Simulation summary

| Compound | Symmetry | Theory | Formation energy [eV atom⁻¹] |
|---|---|---|---|
| monoclinic Ti<sub>4</sub>Te<sub>5</sub>S | C2/m | DFT (r2SCAN) | -0.9 |